Simulation summary

Formula; System; Theory; Remark; Last normal stress before it first gives way [GPa]
Σ9 (221) symmetric tilt boundary about [11̄0] in fcc Al, with Bi on an Al site; 1 Bi per 0.48 nm² of GB, tension ⊥ GB, 0 K, fixed lateral cell, 80-site bicrystal, min. lateral size 5.6 Å, GB–GB distance 14 Å; PBEsol; not checked against measurements; 1.3